Calculated properties

formula  space group  case  theory  remark  result
clean (010)-oriented NiSi surface (Pnma convention, b shorter than a and c)  -  surface Ni atom (bonded to 4 Si, and to C of the adsorbate; 0.1 Å above the adsorbate-free surface's top heavy atom) beside intact adsorbed Co(CO)3(NO), coverage 0.89 × 10¹⁴ cm⁻²  RPBE ΔSCF on r2SCAN+rVV10 geometries  its lab check passed, but had no case like this; the thin slab distorts; the surface is metastable, as it has a lower form; partly dissociated, with a bond stretched by over 18%; its calibration, in a metal, may not carry over; a bond of the surface opens  binding energy Eb of the nickel 2p3/2 level with respect to the Fermi energy after calibration to one experimental line 853.24 eV
pristine TiN(100)  -  reaction [C4H7O]* + MoF6 → F* + [C4H7O]MoF5* at a full inhibitor layer of butanal (bound by butanal → C4H7O* + ½ H2; 5.6 per nm²), 1.78 nm² periodic slab model  rev-vdW-DF2//r2SCAN+rVV10  not checked against measurements; its electronic state is in doubt; other bonds change too  energy change of reaction from isolated reactants to adsorbed products -1.79 eV
a-SiO₂ (4.1 OH/nm²)  -  surface Si atom (bonded to 3 O, and to C of the adsorbate; 1.2 Å below the adsorbate-free surface's top heavy atom) beside reacted C2H4 (inserted into a surface Si-O bond), coverage 0.69 × 10¹⁴ cm⁻²  HSE06 ΔSCF on r2SCAN+rVV10 geometries  its lab check passed, but had no case like this; one small patch, and a learned potential made the glass; the surface is metastable, as it has a lower form; other products may be lower  binding energy Eb of the silicon 2p3/2 level with respect to the vacuum level of the surface without adsorbates (calibrated to one measured line) 108.37 eV; EB(Si 2p3/2) − EB(substrate Si 2p3/2) -0.54 eV
substitutional H atom in the top layer of W(110)  -  H sits at the side of the vacancy, whose formation is included  r2SCAN+rVV10 on rescaled rev-vdW-DF2 geometries  the same calculation in rev-vdW-DF2 missed its lab check on pure metals; metastable, as the impurity lies lower away from the site  substitution energy (H taken from gaseous ½ H2, W returned to solid W) 1.17 eV; E_seg (vs. equivalent site 4.4 Å deep, negative when this site is preferred) -2.11 eV
slab model of the orthorhombic Pca21 HfO₂ (001) surface (free-standing, 6 cation layers)  -  c-axis polarization, 26 Å² cell, 2 H₂O added to each surface, 1 H⁺ relocated from the positively poled to the negatively poled surface  LDA on r2SCAN+rVV10 geometries  not checked against measurements; rough, as the bare film leaves this phase  E_ads(H₂O) per cell vs. the bare slab (negative = favourable) -7.970 eV
amorphous In-Zn-O with In:Zn = 1:2  -  Zn atom (bonded to 4 O; 3.77 Å from the defect) at an O vacancy holding one H (charge -1; as H on metal; the missing O was bonded to 1 In and 2 Zn; nearest metals Zn at 1.8 Å, Zn at 2.0 Å, In at 2.2 Å, In at 3.2 Å and Zn at 3.3 Å)  HSE06 on r2SCAN geometries  such values missed their lab check; a learned potential made the glass; it may ionize in a larger cell; metals trap two of the electrons, and in HSE06 such forms are almost never as stable as charge +1  ⁶⁷Zn quadrupole coupling constant (C_Q) 18.4 MHz
vanadium substituting for W next to a vacancy of S in an isolated, free-standing 2H-WS₂ monolayer  -  -  hybrid DFT (HSE06)  such values missed their lab check  transition level ε(-1/-2) measured from the VBM 2.60 eV; transition level ε(-1/-2) measured down from the CBM -0.24 eV; defect level ε(-1/-2) with respect to the vacuum level -3.51 eV
a 6-atom Ir cluster on bare IrO2(110)  -  unreacted with the surface  DFT (PBEsol)  the same calculation in r2SCAN+rVV10 missed its lab check; may include a change of the surface itself; the thin slab distorts  energy of the heaped or upright form less the flat-lying form -0.21 eV
amorphous In-Zn-O with In:Zn = 5:1  -  In atom (neighbours O at 2.05, 2.09, 2.11, 2.18 and 2.23 Å; nearest metal In at 3.26 Å; 2.74 Å from the defect) at an O vacancy (charge +1; the missing O was bonded to 3 In and 1 Zn; nearest metals In at 1.7 Å, Zn at 2.4 Å, In at 2.7 Å, In at 2.9 Å and In at 2.9 Å)  LAK on r2SCAN geometries  a learned potential made the glass; it may ionize in a larger cell; this form is never the stable one in HSE06  s-orbital spin population in the atom's PAW sphere 0.008 electrons; atomic p spin population (PAW sphere) 0.004 electrons; nd↑ − nd↓ in the atom's PAW sphere 0.004 electrons
Si(001)-(2×1)-H surface, one Ge atom located just below the surface reaction site  -  reaction GeH4(g) + H* → GeH3* + H2(g) (exchange with a surface group; the molecule's Ge atom gives one of its own H atoms to the leaving group, and takes the surface's) at a surface Si atom, 2.36 nm² simulation cell  ωB97M-V//r2SCAN+rVV10  not checked against measurements; a lower path may exist  barrier height referenced to the adsorbed state 2.26 eV; saddle-point energy relative to the separated reactants 1.99 eV; reverse barrier from the adsorbed products 2.32 eV; effective energy barrier including the desorption step (largest climb from any state to any later state) 2.26 eV
ZrHg3  Pm-3m  r2SCAN structure  hybrid DFT (HSE06)  the lattice has imaginary phonons at 295 K in one or more functionals  specific Sharvin conductance, (001) plane 0.602 ×10¹⁵ S/m²; specific Sharvin conductance, (110) plane 0.637 ×10¹⁵ S/m²; specific Sharvin conductance, (111) plane 0.642 ×10¹⁵ S/m²
amorphous InGaZnO₄ generated with a cooling rate of 270 K/ps  -  O atom (bonded to 3 In and 1 Ga; 3.62 Å from the defect) at an O vacancy (charge +2; the missing O was bonded to 1 In, 1 Ga and 2 Zn; nearest metals In at 2.2 Å, Ga at 2.4 Å, Zn at 2.4 Å, Zn at 2.5 Å and In at 3.6 Å)  DFT (r2SCAN)  not checked against measurements; a learned potential made the glass; without the cell's charged background, about 0.2 eV higher per unit of positive charge; with the core hole its sign may differ  initial-state O 1s binding energy relative to the average for oxygen in the defect-free film 0.12 eV; O 1s binding energy shift without final-state effects, relative to the same atom in the absence of the defect -0.09 eV
formation of Ta(HCl)(NH)Cl₃* from Ta(NH₂)Cl₄* on the N-terminated (101̄1) facet of ε-phase TaN  -  -  harmonic transition-state theory on RPBE//rev-vdW-DF2  the barrier may be far too high, as the path may not begin at the reactant's lowest pose  300 °C reverse rate constant, log10(k/s⁻¹) 9.8
orthorhombic Pca2_1 HfO₂ with Y and Sc on 3.12% and 3.12% of the cation sites and compensating V_O on 1.56% of the O sites  -  stress-free, one Hf₃₀YScO₆₃ SQS, monodomain, 1 = long axis, 3 = polarization direction with fluorite as the nonpolar reference  r2SCAN+rVV10  not checked against measurements  piezoelectric coefficient e33 -1.27 C m⁻²; piezoelectric coefficient e31 -1.36 C m⁻²; piezoelectric coefficient e32 -1.30 C m⁻²; piezoelectric coefficient e15 -0.19 C m⁻²; piezoelectric coefficient e24 0.62 C m⁻²
monoclinic ordered Sc₀.₁₂₅Al₀.₈₇₅N  Cm, No. 8  point defect W_Sc, ordered alloy, under the most favorable growth conditions for the defect, Δμ_W = 0 eV and Δμ_Sc = -3.33 eV relative to the elemental phases  r2SCAN with HSE06 band edges  the host itself is unstable; the chemical potentials are unsure; not checked against measurements  defect formation energy ΔHD,q (q = +2, EF = EV) -3.83 eV; defect formation energy ΔHD,q (q = +1, EF = EV) -1.22 eV; defect formation energy ΔHD,q (q = 0, EF = EV) 2.98 eV; defect formation energy ΔHD,q (q = -1, EF = EV) 7.96 eV; defect formation energy ΔHD,q (q = -2, EF = EV) 13.00 eV; defect formation energy at mid-gap 1.46 eV
D513 Ni2Al3(11-20) with one adsorbed N atom per cell  -  surface cell area 135 Å²  PBEsol + Boltzmann transport  the same calculation in r2SCAN missed its lab check on pure metals  non-specularity 1 − p of electron scattering (0 if specular) 0.438; direction-averaged (ρ − ρ_bulk)·d per surface of a thick film 12.18 μΩ cm nm; thickness-normalised excess resistivity Δρ·d for one surface of a thick film, current in the [0001] direction 13.56 μΩ cm nm; thickness-normalised excess resistivity Δρ·d for one surface of a thick film, current in the [11̄00] direction 10.81 μΩ cm nm; cross section for diffuse scattering per defect 44.3 Å²; resistivity-thickness product increment from surface defects, per unit areal density (1 nm⁻²), referenced to the clean surface 12.33 μΩ cm nm